BEEF-vdW gives a (001)-oriented K₂MgH₄ surface (I4/mmm, #139) (13.4 Å thin film) a surface energy of 0.19 J/m2.

PBEsol gives the (001) surface of NiAuSn4 (P21/c) (6.6 Å film) a surface energy of 0.42 J/m2.

PET-OMat-S (machine-learned potential) predicts that the (001) surface of Au2Al (Pnma) (17.7 Å film) has a surface energy of 0.96 J/m2.

PET-OMAD-S (machine-learned potential) predicts that a (010)-oriented Ag₂ZnIn₂S₅ surface (Cm, #8) (6.0 Å thin film) has a surface energy of 0.51 J/m2.

MACE-MPA-0 (machine-learned potential) predicts that a (101̄0)-oriented WRu₅ surface (P6̄2m, #189) (4.1 Å thin film) has a surface energy of 2.97 J/m2.

r²SCAN gives a (110)-oriented AgP₃O₈ surface (C2/m, #12) (4.1 Å thin film) a surface energy of 0.35 J/m2.

HISS gives a (112̄0)-oriented Sc₃S₂ surface (R3̄m, #166) (3.6 Å thin film) (remark: doubtful: it includes the strain energy of another functional's geometry) a surface energy of 1.26 J/m2.

HSE06 gives the (10-11) surface of Ti2Ni2Zn3 (R-3m) (10.7 Å film) (remark: doubtful: it includes the strain energy of another functional's geometry) a surface energy of 2.10 J/m2.